[MS2] RbAg2AuSe2 in C2/m (remark: doubtful: it includes the strain energy of another functional's geometry): energy of mixing from RbAg3Se2 and RbAu3Se2 in the P-3m1 structure = -16.03 meV/atom